Simulation summary

r2SCAN run on YZrCo3Al [#160] finished: D_calc = 7.089 g/cm^3, mean nearest-neighbor separation = 2.542 Å, mean nearest-neighbour (NN) distance of zirconium for a coordination number of 16 = 2.993 Å, mean nearest-neighbour (NN) distance of yttrium for a coordination number of 16 = 2.987 Å
PBEsol run on GdInO3 [R-3c] (remark: doubtful) finished: directional harmonic mean hole mass ⟨1/mh*⟩⁻¹ = 1.365 m_0
PBEsol run on ordered Al0.5Ga0.5TaO4 [#8] (remark: doubtful) finished: average electron effective mass = 1.33 m_0
vdW-DF-cx run on ordered Ga0.4Al0.6P0.6As0.4 [#160] (remark: doubtful: it includes the strain energy of another functional's geometry) finished: heat of formation = -0.5 eV per atom
LDA run on Ni3Al2Si [P4/mmm] (remark: doubtful: it includes the strain energy of another functional's geometry) finished: heat of formation = -0.6 eV per atom
r2SCAN+rVV10 run on La2Zr2O5Te2 [#139], pressure: 12 GPa finished: calculated electronic band gap = 0.9 eV
PBEsol run on InGa3Al2N6 [#25] (remark: without LO-TO splitting) finished: highest phonon wavenumber at q = 0 (without LO–TO splitting) = 752 cm⁻¹
PET-MAD-S 1.6 (machine-learned potential) run on CsHgInCl6 [P312] finished: heat of formation = -1.4 eV per atom
HSE06+D3(BJ) run on In2Bi2Te5 [#164] finished: average DOS within approximately ±0.2 eV of the Fermi level = 0.281 states/eV per atom
PET-MAD-S 1.6 (machine-learned potential) run on Al2InB2As5 [#8] finished: Hill shear modulus = 54.05 GPa, Hill Young's modulus EH = 132.6 GPa, highest Gamma-point phonon wavenumber of the calculated cell = 595.2 cm⁻¹, mixing enthalpy with respect to Imm2 Al3B2As5 and Imm2 In3B2As5 = 7.063 meV/atom, Voigt-Reuss-Hill Poisson ratio ν_VRH = 0.227, Vickers hardness HV from an empirical formula = 8.162 GPa
PBEsol run on IrPd [P-6m2] (remark: without LO-TO splitting) finished: highest phonon wavenumber at q = 0 (without LO–TO splitting) = 217 cm⁻¹
r2SCAN run on chalcopyrite LiInTe2, (110) plane strained biaxially by +1.6% finished: calculated min. direct gap = 1.837 eV; vs experiment: unstrained LiInTe2 (chalcopyrite, I-42d): band gap = 1.46 eV
r2SCAN run on CaMgAu2 [#123], +3.6% [100]/[001] shear strain (remark: without LO-TO splitting) finished: highest phonon wavenumber at q = 0 (without LO–TO splitting) = 244 cm⁻¹
PET-OMat-S (machine-learned potential) run on BaAg2Si2 [#139], (110) plane strained biaxially by -2% finished: min. optical phonon freq. at Γ (imag. as negative) = 68.50 cm⁻¹
r2SCAN+SOC run on ZrNbMn2 [#123] finished: average DOS within approximately ±0.2 eV of the Fermi level = 0.626 states/eV per atom, highest spin magnetic moment among all atomic sites = 0.660 μ_B, maximum absolute m_orb over all atomic sites = 0.013 μ_B
PET-MAD-S 1.6+D3(BJ) (machine-learned potential) run on Rb4AgH5 [R-3m] (remark: without LO-TO splitting) finished: highest phonon wavenumber at q = 0 (without LO–TO splitting) = 889 cm⁻¹
PBEsol run on SnTaNbS5O [#8] finished: volume per atom = 21 A^3/atom
PBEsol run on Ba4Po3S [#221] finished: incompressibility = 31 GPa
r2SCAN run on Cs2Na2HfSe3S [#1] finished: directional harmonic mean hole mass ⟨1/mh*⟩⁻¹ = 2.105 m_0
r2SCAN run on TiPdNiSn [#216] finished: volume per atom = 15 A^3/atom
r2SCAN run on VCo2Zn [#123] finished: unit-cell edge length a = 2.888 Å, cell length c = 5.499 Å, D_calc = 8.480 g/cm^3, mean nearest-neighbor separation = 2.441 Å, shortest Zn–X distance (X in the first shell) = 2.505 Å, maximum distance from Zn to its first-shell neighbors = 2.888 Å
PBEsol run on Zr3MoPt2 [#123] finished: (ρλ)_ab = 9.819 10⁻¹⁶ Ω m², ρλ figure of merit for c-axis transport = 13.95 10⁻¹⁶ Ω m², Voigt-Reuss-Hill Poisson ratio ν_VRH = 0.391, longitudinal wave velocity of the polycrystalline aggregate = 4.471 km s⁻¹, vt (polycrystal) = 1.889 km s⁻¹, Debye temperature derived from elastic moduli = 242.6 K
rVV10 run on MgBe4S2Se3 [#44] (remark: doubtful) finished: directional harmonic mean hole mass ⟨1/mh*⟩⁻¹ = 0.764 m_0
r2SCAN run on MoZnAl2 [#119] finished: volume per atom = 14 A^3/atom